Simulation summary

[r2SCAN+D4] Mg2AgInS4 [Cm] (remark: doubtful): hole mass (harmonic mean over directions) = 0.934 m_e
[r2SCAN meta-GGA] Mg2AuIn [P4/mmm], Ge on the In site (Ge_In), 1 in 8 (remark: doubtful): substitution energy = 0.34 eV
[HSE06 hybrid DFT] IrRh4, (110) film, about 8 Å thick ({210} on the underlying cubic axes), with Pt for the outermost Rh: calculated band gap = 0.00 eV
[r2SCAN+rVV10] Rb2ZrCl2I4 (001) [C2/m], 19.2 Å film: electron affinity = 3.50 eV